Calculated properties

A15 CoV3 / r2SCAN / colour CIELAB (L*): 87 / colour CIELAB (a*): -3 / colour CIELAB (b*): 6 / colour CIELAB (C*): 6
AgAu15Mg4 in P4/mmm / r2SCAN / colour CIELAB (L*): 85 / colour CIELAB (a*): 7 / colour CIELAB (b*): 13 / colour CIELAB (C*): 15
Ga3Ni2Y in P6/mmm / r2SCAN / colour CIELAB (L*): 79 / colour CIELAB (a*): 1 / colour CIELAB (b*): 10 / colour CIELAB (C*): 10
FeNiPd4 in Cmmm / r2SCAN / colour CIELAB (L*): 87 / colour CIELAB (a*): -1 / colour CIELAB (b*): 3 / colour CIELAB (C*): 4
CuAu5Zn8 in I-4 / r2SCAN / colour CIELAB (L*): 90 / colour CIELAB (a*): 1 / colour CIELAB (b*): 0.00 / colour CIELAB (C*): 1
Rh2Cm2O7 in Fd-3m / r2SCAN / colour CIELAB (L*): 53 / colour CIELAB (a*): -2 / colour CIELAB (b*): -15 / colour CIELAB (C*): 15
Ru2ScW in P4/mmm / r2SCAN / colour CIELAB (L*): 81 / colour CIELAB (a*): -1 / colour CIELAB (b*): 5 / colour CIELAB (C*): 5
MnFeIr6 in P4/mmm / r2SCAN / colour CIELAB (L*): 87 / colour CIELAB (a*): 0.00 / colour CIELAB (b*): -1 / colour CIELAB (C*): 1